{"formula": "ordered Hg₀.₂Cd₀.₈S", "sg": "R3m", "xc": "HSE06+D3", "cell volume per atom [Å³ per atom]": 24.6}